AgAlTeSe (I212121); r2SCAN; m_e*: 0.16 m_e
Nb1 O10 Ta2 V1 (P-4m2); r2SCAN (remark: doubtful); m_e*: 0.74 m_e
Pb1 S3 Sr2 (C2/c); PBEsol (remark: doubtful); m_e*: 0.45 m_e
NiMoO4 (Cmcm); optB88-vdW; m_e*: 2.18 m_e
Ag1 Al1 Li1 Sc1 Se4 (I-4); HSE06; m_e*: 0.75 m_e
Bi1 Ge1 Sb1 Te4 (C2/m), 2D sheet, 2-layer stack; rev-vdW-DF2; m_e*: 0.09 m_e
I4 Li1 Sc1 (C2/m); r2SCAN+D3(BJ) (remark: doubtful); m_e*: 1.27 m_e
RbNbI5Cl (P1); PBEsol (remark: doubtful); m_e*: 1.08 m_e
Y2Sc2AlN5 (C2/m); r2SCAN; m_e*: 0.28 m_e
half-Heusler TiRhSb (F-43m); r2SCAN+D3(BJ)-ATM; m_e*: 0.64 m_e
Ag1 Cu1 O4 Sc2 (C2/m); PBEsol; m_e*: 0.66 m_e
Al3 Ge1 Mn3 Si2 (Fmm2); LDA (remark: doubtful); m_e*: 0.98 m_e
Cr1 Fr1 Se2 (R3m); r2SCAN; m_e*: 0.43 m_e
Au1 Br6 Cs2 Mn1 (I4/mmm); r2SCAN; m_e*: 0.20 m_e
stannite Ag2CdGeSe4 (I-42m); r2SCAN+D3(BJ); m_e*: 0.06 m_e
Cd4Sn2SeS7 (Pm); PBEsol; m_e*: 0.20 m_e
Bi4 Ca4 Cs2 K1 Rb1 (I4mm); LDA; m_e*: 0.17 m_e
Ag1 P1 S4 Zn1 (I-4); WC (remark: doubtful); m_e*: 2.17 m_e
ordered Sr0.75Ca0.25O3 (C2); PBEsol; m_e*: 1.34 m_e
Hg1 Mg1 Se4 Zn2 (Cm); vdW-DF-C09; m_e*: 0.08 m_e
Fr2NiCl6 (Fm-3m); r2SCAN; m_e*: 1.50 m_e
Al3 As1 N2 (Cmc21); PBEsol; m_e*: 0.33 m_e
Cu2 Ge1 Mg1 Se4 (I-42m); r2SCAN; m_e*: 0.09 m_e
PtS2Cl2 (C2/m); TASK (remark: doubtful); m_e*: 0.35 m_e
Ag1 C1 F3 O3 S1 (R-3), 2D sheet, thickness 1 layer; rev-vdW-DF2; m_e*: 0.82 m_e
S1 Se2 Zn3 (Cc); vdW-DF-cx; m_e*: 0.12 m_e
Cs4Sn2Br3ClI4 (C2/m); r2SCAN; m_e*: 0.21 m_e
Mg2Cd4Se2S3Te (Cm); PBEsol; m_e*: 0.12 m_e
Ba1 Bi2 O4 (R-3m); r2SCAN+D3(BJ); m_e*: 1.78 m_e
Sb2 Te3 (Fdd2); MS-B86bl (remark: doubtful: it relaxed to a cell whose proportions differ from the given one's by over 8%); m_e*: 0.11 m_e
Ge1 O12 Si3 Zn4 (Cm); PBEsol; m_e*: 0.41 m_e
Li2 Mg1 S4 Si1 (I-42m); r2SCAN; m_e*: 0.55 m_e